DFT results

When an ordered monolayer of the thiol C8H18S (R-SH → RS* + ½ H2, R = octyl) on clean TiN(100) (4.48 molecules per nm², 2 per cell) is calculated with r2SCAN+rVV10 on rev-vdW-DF2 geometries (remark: this kind of calculation missed its lab check; such changes were mostly too negative), the change in work function after coating (Δφ) is 1.08 eV.
When an ordered monolayer of the phosphonic acid C4H11O3P (R-PO(OH)2 → RPO3H* + ½ H2, R = butyl) on bare (110)-oriented tantalum surface (4.35 molecules per nm², 1 per cell) is calculated with r2SCAN+rVV10 on rev-vdW-DF2 geometries (remark: this kind of calculation missed its lab check; such changes were mostly too negative), the change in work function after coating (Δφ) is -2.70 eV.
When an ordered monolayer of the sulfonic acid C8H18O3S (R-SO3H → RSO3* + H*, R = octyl, H* on a surface anion) on adsorbate-free monoclinic ZrO2(-111) surface (2.25 molecules per nm², 1 per cell) is calculated with r2SCAN+rVV10 on rev-vdW-DF2 geometries (remark: this kind of calculation missed its lab check; such changes were mostly too negative), the work function shift ΔΦ on coating (vacuum-level step, excluding band bending) is -1.09 eV.
We ran BEEF-vdW on rev-vdW-DF2 geometries on an ordered monolayer of the sulfonic acid C4H10O3S (R-SO3H → RSO3* + ½ H2, R = butyl) on bare (110)-oriented tungsten surface (4.72 molecules per nm², 1 per cell) (remark: this kind of calculation missed its lab check; such changes were mostly too negative) and found that its change in work function after coating (Δφ) is -3.34 eV.
We ran rev-vdW-DF2 on an ordered monolayer of the carboxylic acid C3H6O2 (R-COOH → RCOO* + H*, R = ethyl, H* on a surface anion) on adsorbate-free monoclinic HfO2(-111) surface (4.58 molecules per nm², 2 per cell) (remark: this kind of calculation missed its lab check; such changes were mostly too negative) and found that its work function shift ΔΦ on coating (vacuum-level step, excluding band bending) is -1.54 eV.
When an ordered monolayer of the carboxylic acid C7H5F9O2 (R-COOH → RCOO* + H*, R = 1H,1H,2H,2H-perfluorohexyl, H* on a surface anion) on clean Cu2O(111) (3.23 molecules per nm², 1 per cell) is calculated with BEEF-vdW on rev-vdW-DF2 geometries (remark: this kind of calculation missed its lab check; such changes were mostly too negative; a non-stoichiometric surface may be more stable; protons moved, so the layer isn't quite the equation's product; includes a rearrangement of the surface), the work function shift ΔΦ on coating (vacuum-level step, excluding band bending) is 0.35 eV.
When an ordered monolayer of the alkyne C14H26 (R-C≡CH → RCC* + ½ H2, R = dodecyl) on bare (100)-oriented copper surface (3.94 molecules per nm², 1 per cell) is calculated with r2SCAN+rVV10 on rev-vdW-DF2 geometries (remark: this kind of calculation missed its lab check; such changes were mostly too negative), the change in work function after coating (Δφ) is -1.59 eV.
We ran r2SCAN+rVV10 on rev-vdW-DF2 geometries on an ordered monolayer of the phosphonic acid C8H19O3P (R-PO(OH)2 → RPO3* + H2, R = octyl) on bare (111)-oriented gold surface (3.43 molecules per nm², 1 per cell) (remark: this kind of calculation missed its lab check; such changes were mostly too negative; without the herringbone reconstruction) and found that its change in work function after coating (Δφ) is 0.14 eV.
When an ordered monolayer of the carboxylic acid C9H18O2 (R-COOH → RCOO* + ½ H2, R = octyl) on bare Ru(0001) (4.54 molecules per nm², 2 per cell) is calculated with BEEF-vdW on rev-vdW-DF2 geometries (remark: this kind of calculation missed its lab check; such changes were mostly too negative), the change in work function after coating (Δφ) is -1.33 eV.
We ran r2SCAN+rVV10 on rev-vdW-DF2 geometries on an ordered monolayer of the silanetriol C10H7F17O3Si (O-H* + R-Si(OH)3 → O-Si(OH)2R* + H2O, R = 1H,1H,2H,2H-perfluorodecyl) on α-Al2O3(0001) (hydroxylated, 15.3 μ-OH/nm²) (3.41 molecules per nm², 2 per cell) (remark: this kind of calculation missed its lab check; such changes were mostly too negative; the silanes aren't cross-linked) and found that its work function shift ΔΦ on coating (vacuum-level step, excluding band bending) is 1.77 eV.
When an ordered monolayer of the carboxylic acid C19H38O2 (R-COOH → RCOO* + ½ H2, R = octadecyl) on bare (111)-oriented silver surface (5.56 molecules per nm², 2 per cell) is calculated with r2SCAN+rVV10 on rev-vdW-DF2 geometries (remark: this kind of calculation missed its lab check; such changes were mostly too negative), the change in work function after coating (Δφ) is -0.21 eV.
We ran BEEF-vdW on rev-vdW-DF2 geometries on an ordered monolayer of the thiol C8H18S (R-SH → RS* + H*, R = octyl, H* on a surface anion) on pristine anatase TiO2(101) (3.45 molecules per nm², 2 per cell) (remark: this kind of calculation missed its lab check; such changes were mostly too negative; protons moved, so the layer isn't quite the equation's product) and found that its work function shift ΔΦ on coating (vacuum-level step, excluding band bending) is -1.53 eV.
When an ordered monolayer of the carboxylic acid C13H26O2 (R-COOH → RCOO* + H*, R = dodecyl, H* on a surface anion) on adsorbate-free monoclinic WO3(001) surface (1.84 molecules per nm², 1 per cell) is calculated with BEEF-vdW on rev-vdW-DF2 geometries (remark: this kind of calculation missed its lab check; such changes were mostly too negative; protons moved, so the layer isn't quite the equation's product), the work function shift ΔΦ on coating (vacuum-level step, excluding band bending) is -1.27 eV.
We ran rev-vdW-DF2 on an ordered monolayer of the alkene C13H24 (Si-H* + R-CH=CH2 → Si-CH2CH2R*, R = undec-10-enyl) on Si(100)-(2×1), with one H on each dimer atom (3.38 molecules per nm², 2 per cell) (remark: this kind of calculation missed its lab check; such changes were mostly too negative) and found that its work function shift ΔΦ on coating (vacuum-level step, excluding band bending) is -0.54 eV.
When an ordered monolayer of the amine C8H19N (R-NH2 → RNH2*, R = octyl) on bare (110)-oriented molybdenum surface (4.77 molecules per nm², 1 per cell) is calculated with rev-vdW-DF2 (remark: this kind of calculation missed its lab check; such changes were mostly too negative), the change in work function after coating (Δφ) is -2.71 eV.
When an ordered monolayer of the thiol C18H38S (R-SH → RS* + H*, R = octadecyl, H* on a surface anion) on bare GaN(10-10) (4.06 molecules per nm², 2 per cell) is calculated with BEEF-vdW on rev-vdW-DF2 geometries (remark: this kind of calculation missed its lab check; such changes were mostly too negative), the work function shift ΔΦ on coating (vacuum-level step, excluding band bending) is -0.75 eV.
When an ordered monolayer of the thiol C12H26S (R-SH → RS* + ½ H2, R = dodecyl) on bare Rh(111) (4.6 molecules per nm², 2 per cell) is calculated with optB88-vdW on rev-vdW-DF2 geometries (remark: this kind of calculation missed its lab check; such changes were mostly too negative; noisy by about 0.05 eV), the change in work function after coating (Δφ) is -1.70 eV.
We ran r2SCAN+rVV10 on rev-vdW-DF2 geometries on an ordered monolayer of the aminosilane C10H17NSi (O-H* + R-SiMe2(NMe2) → O-SiMe2R* + HNMe2, R = phenyl) on α-quartz SiO2(0001) slab with a geminal hydroxyl coverage of 9.7 OH/nm² (2.44 molecules per nm², 2 per cell) (remark: this kind of calculation missed its lab check; such changes were mostly too negative) and found that its work function shift ΔΦ on coating (vacuum-level step, excluding band bending) is -1.01 eV.
We ran BEEF-vdW on rev-vdW-DF2 geometries on an ordered monolayer of the thiol C4H10S (R-SH → RS* + H*, R = butyl, H* on a surface anion) on bare rutile SnO2(110) (2.33 molecules per nm², 1 per cell) (remark: this kind of calculation missed its lab check; sensitive to the slab's thickness; such changes were mostly too negative) and found that its work function shift ΔΦ on coating (vacuum-level step, excluding band bending) is -1.26 eV.
We ran rev-vdW-DF2 on an ordered monolayer of the thiol C2H6S (R-SH → RS* + ½ H2, R = ethyl) on bare (0001)-oriented cobalt surface (5.44 molecules per nm², 2 per cell) (remark: this kind of calculation missed its lab check; such changes were mostly too negative) and found that its change in work function after coating (Δφ) is -1.79 eV.
We ran optB88-vdW on rev-vdW-DF2 geometries on an ordered monolayer of the silanetriol C12H28O3Si (O-H* + R-Si(OH)3 → O-Si(OH)2R* + H2O, R = dodecyl) on β-Si3N4(0001) surface with 6.0 OH/nm² and 6.0 NH/nm² (4 molecules per nm², 2 per cell) (remark: this kind of calculation missed its lab check; such changes were mostly too negative; the silanes aren't cross-linked) and found that its work function shift ΔΦ on coating (vacuum-level step, excluding band bending) is -1.65 eV.
When an ordered monolayer of the thiol C6H6S (R-SH → RS* + ½ H2, R = phenyl) on bare Pt(111) (3.75 molecules per nm², 1 per cell) is calculated with r2SCAN+rVV10 on rev-vdW-DF2 geometries (remark: this kind of calculation missed its lab check; such changes were mostly too negative), the change in work function after coating (Δφ) is -1.95 eV.